First-principles data

Calculations on LiLaS2 [R-3m] with HSE06 yield a theoretical E_gap of 3.01 eV.
Calculations on HfSn2 [I4/mmm] (in the NbSn2 lattice) with HSE06 yield a theoretical E_gap of 0.00 eV.
Calculations on VNbGe4 [C2/m] with r²SCAN+SOC yield a theoretical E_gap of 0.00 eV.
Calculations on atokite (Pd3Sn) ((110) in-plane biaxial strain of +3%, no out-of-plane cell relaxation) with HSE06 yield a theoretical E_gap of 0.00 eV.
With HSE06+D3(BJ), we obtain for ZrPtSSe3 [Pm] a theoretical E_gap of 0.53 eV.
With PBEsol, we obtain for BeZn3SeS3 [Pmm2] a theoretical E_gap of 2.37 eV.
With B3PW91, we obtain for CdZn3S3Se [R3m] a theoretical E_gap of 2.65 eV.
Calculations on YLuCu2Te4 [P2/m] with RS-DDH+SOC yield a theoretical E_gap of 0.49 eV.
Calculations on YSc2Pt6Pd3 [C2/m] with r²SCAN yield a theoretical E_gap of 0.00 eV.
With HSE06, we obtain for Sr6S5Se [C2/m] ((001) in-plane biaxial strain of +2.25%, no out-of-plane cell relaxation) a theoretical E_gap of 3.40 eV.
With LDA (VWN), we obtain for Lu2PtAg [P4/mmm] a theoretical E_gap of 0.00 eV.
With r²SCAN+rVV10, we obtain for RbK3Se2 [P-4m2] a theoretical E_gap of 2.25 eV.